SCAN predicts that the (110) surface plane of half-Heusler BiCoZr (4.4 Å film) has a calculated smallest valence-to-conduction band gap at the same k-point of 0.506 eV.
HSE06@PBE predicts that Pb6SSe5 (C2/m, #12) has a calculated smallest valence-to-conduction band gap at the same k-point of 0.801 eV.